Ti3VFe4 (P4/mmm) was studied in AM05 (remark: doubtful: it includes the strain energy of another functional's geometry), where its formation energy equals -0.4 eV per atom. Within DFT-PBEsol, Sc4AlSiNO8 (P21/c) is found to have a formation energy of -3.1 eV per atom.